DFT results

A free-standing 2D crystal of As2SeS2 was studied in PBEsol (remark: doubtful: it includes the strain energy of another functional's geometry), where its energy of mixing from As2S3 and As2Se3 as such sheets equals 7.837 meV/atom.